DFT results

InGaZnO4 (P2/m), Rh on Ga's site, with its cations ordered, net spin 0 μB at charge +2 and 1 μB at charge +1 by r2SCAN (remark: a lower electronic state was found; one charge would lose its carrier to a band; such barriers missed their lab check, and real ones can be far lower) → non-radiative electron-capture barrier by Marcus theory, starting from charge state +2 0.32 eV, classical hole capture barrier at charge +1 from the configuration coordinate diagram 0.22 eV, hole capture barrier from Marcus theory (initial charge state +1) 0.22 eV